Computed values

Q: What does DFT-HSE06 give for ordered Sn$_{0.25}$Ge$_{0.75}$ in #156 (-1% uniaxial strain along [11-20])?
A: The density of electronic states g(E) within roughly 0.2 eV on either side of the Fermi level is 0.018 states/eV per atom.

Task: estimate the SevenNet-0+D3(BJ) (machine-learned potential) result for Cd4MgS3Te2 in R3m.
Answer: frequency of the lowest Γ-point optical mode (negative values denote imaginary frequencies) 17.88 cm^-1

Task: estimate the DFT (LDA) result for Pb3SnO6 in R-3 (remark: doubtful: it includes the strain energy of another functional's geometry).
Answer: formation energy -1.54 eV atom⁻¹

Q: What does DFT-PBEsol give for Pb$_{4}$S$_{5}$Sn in #12?
A: The frequency of the lowest Γ-point optical mode (negative values denote imaginary frequencies) is 44.37 cm^-1.